When solid Cd(C8H18O4)(hfac)2 (C8H18O4 has SMILES COCCOCCOCCOC) (molecular crystal, space group Pna2_1, Z = 4) is calculated with rev-vdW-DF2 (remark: this method missed its lab check on differences between like compounds; this functional's sublimation energies depend on the pseudopotentials), the vibrationless sublimation energy Δ_subE at 0 K is 135.0 kJ/mol, the enthalpy change on sublimation at 298 K is 129.3 kJ/mol, the E(unrelaxed isolated molecule) − E(crystal per molecule) is 146.6 kJ/mol and the single-molecule energy change on optimisation in vacuo from the solid-state geometry is -11.6 kJ/mol.
When solid Gd(C5Me5)2(C6H8N) (C6H8N has SMILES Cc1ccc(C)[n-]1) (molecular crystal, space group P21/c, 4 formula units per primitive cell, hypothetical packing copied from the Y analogue) is calculated with r2SCAN+rVV10//rev-vdW-DF2 (remark: the same calculation in rev-vdW-DF2 missed its lab check on differences between like compounds), the vibrationless sublimation energy Δ_subE at 0 K is 157.5 kJ/mol and the enthalpy of sublimation at 298 K, estimated as the static sublimation energy minus 2RT is 152.5 kJ/mol.
We ran r2SCAN-D4//rev-vdW-DF2 on the sublimation Ti2(thd)2(OiPr)6(s) → Ti2(thd)2(OiPr)6(g) (P-1 molecular solid, Z(prim) = 1, packing assumed isostructural with the Hf analogue (hypothetical), ordered approximant of a disordered structure) (remark: the same calculation in rev-vdW-DF2 missed its lab check on differences between like compounds) and found that its vibrationless sublimation energy Δ_subE at 0 K is 174.0 kJ/mol, its enthalpy change on sublimation at 298 K is 172.1 kJ/mol and its DFT-D4 dispersion term in the electronic sublimation energy is 129.2 kJ/mol.
We ran rev-vdW-DF2 on the sublimation Zn4(C5H9O2)4(Et)4(s) → Zn4(C5H9O2)4(Et)4(g) (C5H9O2 has SMILES [O-]CC1CCCO1) (molecular crystal, space group I41/a, 2 formula units per primitive cell) (remark: this method missed its lab check on differences between like compounds; this functional's sublimation energies depend on the pseudopotentials) and found that its vibrationless sublimation energy Δ_subE at 0 K is 191.7 kJ/mol, its enthalpy change on sublimation at 298 K is 190.5 kJ/mol, its E(unrelaxed isolated molecule) − E(crystal per molecule) is 198.1 kJ/mol and its single-molecule energy change on optimisation in vacuo from the solid-state geometry is -6.3 kJ/mol.
We ran r2SCAN-D4//rev-vdW-DF2 on the sublimation 1/3 Na3(C7H18NSi)3(s) → NaC7H18NSi(g) (C7H18NSi has SMILES CC(C)(C)[N-][Si](C)(C)C) (molecular crystal, SG P-1, 2 f.u./primitive cell, disordered structure treated as ordered) (remark: the same calculation in rev-vdW-DF2 missed its lab check on differences between like compounds) and found that its vibrationless sublimation energy Δ_subE at 0 K is 159.0 kJ/mol and its enthalpy of sublimation at 298 K, estimated as the static sublimation energy minus 2RT is 154.0 kJ/mol.
When the sublimation 1/2 Hf2(C8H14NO2)2(OiPr)6(s) → HfC17H35NO5(g) (C8H14NO2 has SMILES COCCN=C(C)C=C(C)[O-]) (molecular crystal, space group P-1, 1 formula unit per primitive cell, hypothetical packing copied from the Zr analogue) is calculated with r2SCAN-D4//rev-vdW-DF2 (remark: the same calculation in rev-vdW-DF2 missed its lab check on differences between like compounds), the vibrationless sublimation energy Δ_subE at 0 K is 157.3 kJ/mol and the enthalpy change on sublimation at 298 K is 151.7 kJ/mol.